First-principles data

Calculations on tetragonal FePdN2 (I-42d, #122) with PBEsol yield a calculated bandgap of 0.00 eV. Calculations on tetragonal Zn4O3S (I-42m, #121) with SG4 yield a bulk elastic modulus of 121 GPa. Calculations on Mg2Hg4SSe5 (P3m1) (-2% biaxial strain in the (0001) plane) with SevenNet-l3i5 (machine-learned potential) yield a mean atomic volume of 28.3 A^3/atom. With r2SCAN, we obtain for orthorhombic V4Co (Fmmm, #69) (external pressure of 12 GPa) a bulk elastic modulus of 253 GPa.